DFT results

AgCd2GaO4 (space group I-42m) was studied in r2SCAN meta-GGA, where its wavenumber shift per unit pressure of the highest-lying mode equals 5.4 cm-1/GPa, its Grüneisen constant of the highest-frequency vibration equals 0.81, its minimum phonon Gruneisen parameter with a low-frequency cutoff of 50 cm-1 equals -2.9 and its K_0 equals 97 GPa.
tetragonal RuBi4I2 (space group I4/m) was studied in r2SCAN+rVV10, where its rms displacement of Ru along c at 298 K equals 0.092 Å, its root-mean-square displacement of ruthenium perpendicular to the c axis at 298 K equals 0.137 Å, its rms displacement of Bi along c at 298 K equals 0.127 Å, its root-mean-square displacement of bismuth perpendicular to the c axis at 298 K equals 0.152 Å, its rms displacement of I along c at 298 K equals 0.225 Å and its root-mean-square displacement of iodine perpendicular to the c axis at 298 K equals 0.172 Å.